First-principles data

| Compound | Symmetry | Method | Result |
|---|---|---|---|
| GaO12Rb2Si4Tb | C2/c | r²SCAN | 4p orbital population per Ga atom (occupied states) 0.8; band center ε_4p − E_VBM of occupied Ga states -4.04 eV; 3p orbital population per Si atom (occupied states) 0.9; band center ε_3p − E_VBM of occupied Si states -4.33 eV; 2p orbital population per O atom (occupied states) 5.1; band center ε_2p − E_VBM of occupied O states -2.52 eV |
| NpPuO5 | C2/c | r2SCAN+U | 5f orbital population per Pu atom (occupied states) 4.8; band center ε_5f − E_VBM of occupied Pu states -1.90 eV; 2p orbital population per O atom (occupied states) 4.5; band center ε_2p − E_VBM of occupied O states -3.31 eV |
| Mg8RhCu2 | C2/m | r²SCAN | 4d orbital population per Rh atom (occupied states) 9.0; EF-referenced center of mass of the occupied Rh 4d partial DOS -2.09 eV; 3d orbital population per Cu atom (occupied states) 9.9; EF-referenced center of mass of the occupied Cu 3d partial DOS -3.20 eV |
| Br6CuNpTl | P-31c | r2SCAN+U+rVV10 | 5f orbital population per Np atom (occupied states) 3.9; band center ε_5f − E_VBM of occupied Np states -1.42 eV; 4p orbital population per Br atom (occupied states) 5.3; band center ε_4p − E_VBM of occupied Br states -2.70 eV |
| Au4Ge2Sn | C2/m | r²SCAN | 5d orbital population per Au atom (occupied states) 9.6; EF-referenced center of mass of the occupied Au 5d partial DOS -4.83 eV; 5s orbital population per Sn atom (occupied states) 1.7; EF-referenced center of mass of the occupied Sn 5s partial DOS -6.97 eV; 5p orbital population per Sn atom (occupied states) 2.5; EF-referenced center of mass of the occupied Sn 5p partial DOS -3.41 eV |
| TiVZn2 | P4/mmm | r²SCAN | 3d orbital population per Ti atom (occupied states) 3.2; EF-referenced center of mass of the occupied Ti 3d partial DOS -1.58 eV; 3d orbital population per V atom (occupied states) 4.1; EF-referenced center of mass of the occupied V 3d partial DOS -1.68 eV; 3d orbital population per Zn atom (occupied states) 9.9; EF-referenced center of mass of the occupied Zn 3d partial DOS -7.39 eV |
| Hf2In3Zr3 | Immm | r²SCAN | 5p orbital population per In atom (occupied states) 2.3; EF-referenced center of mass of the occupied In 5p partial DOS -2.50 eV |
| NbNi3Au2 | Cmmm | r²SCAN | 4d orbital population per Nb atom (occupied states) 4.4; EF-referenced center of mass of the occupied Nb 4d partial DOS -3.40 eV; 3d orbital population per Ni atom (occupied states) 8.9; EF-referenced center of mass of the occupied Ni 3d partial DOS -1.93 eV; 5d orbital population per Au atom (occupied states) 9.6; EF-referenced center of mass of the occupied Au 5d partial DOS -5.27 eV |